We ran r2SCAN ΔSCF on r2SCAN+rVV10 geometries on a surface Co atom (bonded to 9 Co, and to Cl of the adsorbate; 0.1 Å above the adsorbate-free surface's top heavy atom) beside intact adsorbed SiMe3Cl on pristine cobalt (0001) substrate (coverage 1.19 per nm²) (remark: its lab check passed, but had no case like this; at best metastable, as a reacted form is lower; about the mean of a spin-split line) and found that its binding energy offset of the cobalt 2p3/2 photoemission peak from the substrate's own peak is -0.18 eV, its initial-state contribution to the Co 2p3/2 core-level shift relative to the substrate peak is -0.23 eV and its Co 2p3/2 final-state shift vs. the substrate line is 0.05 eV. We ran PBEsol ΔSCF on r2SCAN+rVV10 geometries on a surface Co atom (bonded to 7 Si, and to In of the adsorbate; 0.5 Å below the adsorbate-free surface's top heavy atom) beside intact adsorbed InCl3 on bare CoSi2(111) slab whose topmost trilayer is Si–Co–Si (coverage 0.91 per nm²) (remark: its lab check passed, but had no case like this; at best metastable, as a reacted form is lower) and found that its binding energy offset of the cobalt 2p3/2 photoemission peak from the substrate's own peak is -0.02 eV.